First-principles data

At the G₀W₀@r²SCAN + r²SCAN+rVV10 relaxation energies level, interstitial Co in 2H-MoS2 in P63/mmc (remark: a lower state may be missing; less sure for a partly filled d or f shell; not converged with the cell's size; not checked against measurements) shows an acceptor ionization energy (0/1-) of 0.81 eV. According to DFT-PBEsol, a 4-atom Ag cluster on bare TaC(100) (lowest form found, unreacted with the surface) (remark: the same calculation in r2SCAN+rVV10 missed its lab check) has an Eb/n relative to isolated adatoms (positive = attractive) of 0.60 eV, a detachment energy of one atom to an isolated adatom of 1.06 eV, a ΔE per atom relative to bulk metal of 0.67 eV, a binding energy per atom relative to free atoms (positive = bound) of 2.42 eV and an energy to split into supported clusters of 2 and 2 atoms of 1.33 eV. At the DFT-r2SCAN level, an Ru atom occupying an W site in amorphous W2C (average over sites) (remark: not checked against measurements; a learned potential made the glass; sites were chosen for an easy hop of the host's atom) shows a binding energy to a neighboring W vacancy (positive = attractive) of -0.19 eV, a vacancy exchange barrier with a neighboring W vacancy of 0.62 eV and an Ea(vacancy hop) − Ea(W self-hop), from barrier difference minus vacancy binding of -0.03 eV. At the HSE06 ΔSCF on r²SCAN+rVV10 geometries level, a surface Al atom (bonded to 3 O, and to Cl of the adsorbate; 0.3 Å above the adsorbate-free surface's top heavy atom) beside reacted GeCl4 (split into Cl3Ge (on Al and O) and Cl (on Al)) on clean α-Al2O3(0001) (at a coverage of 0.73/nm²) (remark: its lab check passed, but had no case like this; other products may be lower) shows an Al 2p3/2 chemical shift referenced to the substrate's own Al 2p3/2 line of 0.26 eV. According to RPBE//rev-vdW-DF2, RuCl2(CO)3 adsorbed on Al-terminated RuAl(100) (remark: the same calculation in rev-vdW-DF2 missed its lab check on binding energies; some starts fell apart, so it may be short-lived) has a free energy of adsorption with harmonic vibrational contributions at 200 °C and 10 Pa of -1.84 eV, a free energy of adsorption with harmonic vibrational contributions at 300 °C and 10 Pa of -1.55 eV and a free energy of adsorption with harmonic vibrational contributions at 400 °C and 10 Pa of -1.27 eV. According to harmonic transition-state theory on RPBE//rev-vdW-DF2, the reaction Ru(chd)(CO)3* + O* → Ru(cyclo[CH2CHCHCHCHCH])(CO)3* + OH* on Ru(0001) precovered with 7.5 O per nm² (1.59 nm² cell, chd: 1,3-cyclohexadiene) (remark: may be too fast, as any rise to the separated fragments isn't counted) has a log10(kf/s⁻¹) at 200 °C, per site at unit coverages of -3.9, a log10(kf/s⁻¹) at 300 °C, per site at unit coverages of -0.8 and a log10(kf/s⁻¹) at 400 °C, per site at unit coverages of 1.4. According to ωB97M-V without VV10//ωB97X-D3(BJ), gaseous TaI3 (name: tantalum triiodide) (remark: not checked against measurements; a ground state's spin is unsure) has a mean electronic polarisability at zero frequency of 24.9 Å3. At the DFT-r2SCAN level, nitrogen at an interstitial site in baddeleyite (zirconium dioxide) (charge +2, C1 symmetry, local vibrational mode: the highest of 2) (remark: its lab check passed, but had no case like this) shows a change in harmonic vibrational frequency on ¹⁵N labelling of the ¹⁴N atom of the defect of -23.2 cm^-1. According to r²SCAN+rVV10 on r²SCAN geometries, an Cu atom dissolved interstitially in amorphous Zn2SiO4 (charge +2, Fermi level at the gap centre, ⟨lowest-energy site⟩ averaged over the simulation cells) (remark: not checked against measurements; a learned potential made the glass) has a solution energy relative to bulk Cu of 0.52 eV and a solution energy relative to an isolated Cu atom of -3.62 eV. At the DFT-HSE06 level, the complex formed by a substitutional nitrogen atom and oxygen at an interstitial site in diamond cubic silicon (charge 0, spin 1/2, about C1 symmetry, nucleus: N with 3 Si at 1.79 to 1.85 Å, part of the defect, 3.21 Å from the atom with the most spin) shows a ¹⁴N principal hyperfine coupling constant (smallest in magnitude) of 21.1 MHz, an intermediate-magnitude principal value of the ¹⁴N hyperfine tensor of 21.1 MHz, a largest-magnitude principal value of the ¹⁴N hyperfine tensor of 26.3 MHz and a core spin-polarisation contribution to the ¹⁴N Fermi contact term of -1.26 MHz. At the DD-PBE0 on HSE06 geometries level, antimony on the zinc site in B4 zinc oxide (charge +2, spin 1/2, about C3v symmetry, nucleus: Sb with 4 O at 1.99 Å, part of the defect and with the most spin) (remark: this charge is never the stable one; the isotropic part lacks core polarization) shows an isotropic ¹²¹Sb hyperfine coupling constant of 10687 MHz and a ¹²¹Sb dipolar hyperfine coupling T (A∥ = a_iso + 2T) of 6.70 MHz. According to DFT-HSE06, N on C's site in C in Fd-3m (in its lowest form at each charge) has a relaxation volume in charge state -1 with the Fermi level at the valence band maximum of 2.4 Å3, a relaxation volume in charge state -1 with the Fermi level at the conduction band minimum of 1.5 Å3, a rate of change of the formation energy with equibiaxial tensile strain in (001), charge -1, Fermi level at the top of the valence band of -122 meV/%, a strain derivative of the defect formation energy for uniaxial stress along [110] (tensile strain positive), charge state -1, EF at the VBM, minimum over defect orientations of -176 meV/% and a maximum strain derivative of the defect formation energy over orientations, uniaxial tension along [110], charge state -1, Fermi level at the VBM of 55 meV/%.